Computed values

r2SCAN meta-GGA gives tetragonal Pd2AuBi2 (P4/mbm) a nearest-neighbour bond length d(Pd–Bi) of 2.83 Å and a nearest-neighbour bond length d(Pd–Au) of 2.86 Å.
r2SCAN+rVV10 predicts that monoclinic CsSn3Br7 (C2/m) has a nearest-neighbour bond length d(Sn–Br) of 2.95 Å and a nearest-neighbour bond length d(Cs–Br) of 3.51 Å.